Simulation summary

Formula & Space group & Case & Functional & Remark & Surface energy [J/m²] \\
\hline
strontium phosphide (SrP2) & P21/c & (001) surface plane, 5.9 Å thick layer & PET-OMat-S (machine-learned potential) & - & 0.5 \\
Be2Hf intermetallic & P6/mmm & (11-20) surface plane, 15.1 Å thick layer & PET-OMAD-S (machine-learned potential) & - & 2.4 \\
barium bismuth oxide (Ba5Bi2O2) & C2/m & (110) surface plane, 10.3 Å thick layer & HSE12 & doubtful: it includes the strain energy of another functional's geometry & 0.4 \\
SrWGaO5 & C2/c & (110) surface, 10.3 Å film & HSE & doubtful: it includes the strain energy of another functional's geometry & 0.8 \\
magnesium zinc telluride (MgZn2Te3) & Cc & (010) surface plane, 6.6 Å thick layer & PET-OMat-S (machine-learned potential) & - & 0.3 \\
BaPd2SnSb & P4/nmm & (100) surface, 7.0 Å film & GGA-PBEsol & - & 0.9 \\
Sc4RuZnGa2 & R-3m & (10-10) surface, 6.7 Å film & HSE & doubtful: it includes the strain energy of another functional's geometry & 1.6 \\
platinum monoboride(11-20) slab & P-3m1 & 6.1 Å thick layer & r²SCAN & - & 1.8 \\